{"formula": "Y8SiTe4S3", "sg": "R-3m", "xc": "r²SCAN+rVV10", "Y–S nearest-neighbor distance [Å]": 2.77, "Y–Si nearest-neighbor distance [Å]": 2.78, "Y–Te nearest-neighbor distance [Å]": 3.11}
{"formula": "C15H22O3", "sg": "P1", "xc": "r²SCAN+rVV10", "rate of change of the band gap with pressure [meV/GPa]": -121, "calculated hydrostatic deformation potential of the gap (dE_g/dlnV) [eV]": 1.42, "calculated volume deformation potential of the minimum direct band gap [eV]": 1.49, "bulk modulus of elasticity [GPa]": 11.7}
{"formula": "VNiRh2", "sg": "R-3m", "xc": "r2SCAN", "bulk modulus B_0 [GPa]": 235}
{"formula": "Cs3RbOCl2", "sg": "Immm", "xc": "r²SCAN+rVV10 shifted to the HSE06 gap", "refractive index in the long-wavelength limit": 1.63, "high-frequency dielectric constant": 2.65, "index of refraction at 589 nm": 1.66, "static electronic birefringence": 0.081, "double refraction for 589 nm light": 0.103, "photon energy at which the direct absorption coefficient reaches 1 μm⁻¹ [eV]": 3.40}
{"formula": "BaRh6Ge4", "sg": "P-6m2", "xc": "r2SCAN", "ħω_p (intraband, unscreened) [eV]": 3.00, "minimum principal-axis bare plasma energy ħω_p,min [eV]": 2.86, "lowest plasmon frequency [eV]": 19.02, "−ε′/ε″ (633 nm)": 0.02, "solar absorptance α_s (opaque) [%]": 44, "visible transmittance T_vis at a film thickness of 10 nm [%]": 23}
{"formula": "Ba2SnSbP", "sg": "P2_1/m", "xc": "r²SCAN+rVV10", "remark": "elastically unstable", "mass density [g/cc]": 4.86}
{"formula": "Sb2O2(Se2O5)(SeO3)2", "sg": "Pc", "xc": "r2SCAN", "calculated smallest direct gap including spin–orbit coupling (SOC) [eV]": 2.80}
{"formula": "CaIr2Al3", "sg": "Cmcm", "xc": "r2SCAN", "imaginary part of the interband dielectric function at 0.5 eV": 74, "imaginary part of the interband dielectric function at 0.75 eV": 64, "imaginary part of the interband dielectric function at 1 eV": 35, "imaginary part of the interband dielectric function at 1.25 eV": 21, "imaginary part of the interband dielectric function at 1.5 eV": 15, "imaginary part of the interband dielectric function at 2 eV": 9.6}
{"formula": "Sr3Ag7Zn2", "sg": "R-3m", "xc": "r2SCAN", "Ag 4d orbital occupancy per atom": 9.9, "Ag 4d-band center vs. E_F (occupied states) [eV]": -5.03, "Zn 3d orbital occupancy per atom": 10, "Zn 3d-band center vs. E_F (occupied states) [eV]": -7.62}
{"formula": "K4(H6TeO6)(P4O12)·2H2O", "sg": "C2/c", "xc": "r2SCAN", "H–O nearest-neighbor distance [Å]": 0.98, "P–O nearest-neighbor distance [Å]": 1.48, "Te–O nearest-neighbor distance [Å]": 1.92, "K–O nearest-neighbor distance [Å]": 2.73}
{"formula": "Cs3Pb2Br4Cl3", "sg": "Imm2", "xc": "r²SCAN shifted to the HSE06 gap with spin–orbit coupling", "calculated absorption onset relative to the band gap [eV]": 0.00, "photon energy at which the direct absorption coefficient reaches 10 μm⁻¹ [eV]": 3.12, "direct contribution to the absorption coefficient at 589 nm [per μm]": 3.4, "ideal solar cell efficiency for a 0.5 μm thick absorber with direct absorption only [%]": 25.3}
{"formula": "CaMgPd2Ga2", "sg": "P-3m1", "xc": "r2SCAN", "plasma energy ħω_p [eV]": 5.94, "v_F,rms [×10⁵ m/s]": 8.44, "ρλ [×10⁻¹⁶ Ω m²]": 12.4, "lowest free-carrier plasma energy [eV]": 4.10, "plasma frequency along the direction where it is highest [eV]": 6.68, "resistivity scaling figure of merit ρλ for the best axis [×10⁻¹⁶ Ω m²]": 10.2}
{"formula": "RbYbCl3", "sg": "P6_3/mmc", "xc": "r²SCAN+rVV10", "m_e* (DOS) [m_0]": 0.55, "effective DOS N_c (T = 300 K) [per cm³]": 1e+19, "energy separation to the next conduction band [eV]": 0.69, "effective mass of a hole (m*_h) [m_0]": 47, "density-of-states mass m_d* for holes [m_0]": 36, "effective valence band density of states (300 K) [per cm³]": 5.4e+21}
{"formula": "BaHg2Tl2", "sg": "P4_2/mnm", "xc": "r2SCAN", "partial DOS of Ba 5d states at E_F per eV and Ba atom": 0.61, "partial DOS of Hg 5d states at E_F per eV and Hg atom": 0.011, "partial DOS of Tl 6s states at E_F per eV and Tl atom": 0.052, "partial DOS of Tl 6p states at E_F per eV and Tl atom": 0.41}
{"formula": "Ba2AuAl7", "sg": "P-4m2", "xc": "r2SCAN", "ħω_p (intraband, unscreened) [eV]": 3.78, "minimum principal-axis bare plasma energy ħω_p,min [eV]": 2.36, "lowest plasmon frequency [eV]": 11.78, "solar absorptance α_s (opaque) [%]": 40, "visible transmittance T_vis at a film thickness of 10 nm [%]": 17, "spectral width of the hyperbolic regime [eV]": 0.00}
{"formula": "KAl5S8", "sg": "C2/m", "xc": "r2SCAN", "electron effective mass perpendicular to the ab plane [m_0]": 0.69, "conduction-band effective mass along b [m_0]": 0.79, "m_e* along a [m_0]": 1.1}